HSE06 run on Cd6Cu (R-3) finished: formation energy = 0.04 eV/atom
PBEsol run on CoHgTi4 (P4/mmm) finished: density of states within about 0.2 eV of the Fermi level = 0.727 states/eV per atom, spin polarisation near the Fermi level = -2.86 %, largest spin moment on one atom = 0.449 μB, magnetocrystalline anisotropy (positive for an easy axis) = 0.001 meV/atom, magnetocrystalline anisotropy per volume (positive for an easy axis) = 0.008 MJ/m³, orbital moment of the most magnetic element = 0.016 μB
PET-OMat-S (machine-learned potential) run on CuF4Pt (Immm) finished: volume = 13.7 Å³/atom
MACE-MPA-0 (machine-learned potential) run on CoCu4Ni3 (Cmm2) finished: formation energy = 0.07 eV/atom
PBEsol run on As3In7P2Sb2 (R3m), ε_[0001] = +1.5%, uniaxial finished: volume = 29.4 Å³/atom
TPSS run on CoIn2O6Sr2 (C2/m) (remark: doubtful: it includes the strain energy of another functional's geometry) finished: formation energy = -1.59 eV/atom
SevenNet-l3i5 (machine-learned potential) run on CoCr4Zr (P4/mmm) finished: formation energy = 0.07 eV/atom
HSE06 run on Cu2GeSb2Sr (P-3m1), at the lattice parameters of SrCu2SnSb2 finished: theoretical band gap = 0.00 eV